Within HSE06 hybrid DFT, the (Mg_B + V_N) complex in h-boron nitride (at the measured lattice, charge +1, spin 1/2, about Cs symmetry, nucleus: B with 3 N at 1.42 to 1.47 Å, 1.42 Å from the atom with the most spin, mean of 2 alike) (remark: in a test radical the isotropic part was over 25% off the all-electron value) is found to have a smallest-magnitude ¹¹B A-tensor principal component of -1.67 MHz, an intermediate-magnitude principal value of the ¹¹B hyperfine tensor of -3.98 MHz, a largest-magnitude principal value of the ¹¹B hyperfine tensor of 11.2 MHz and a core-polarization contribution to the ¹¹B isotropic hyperfine coupling constant of -0.71 MHz.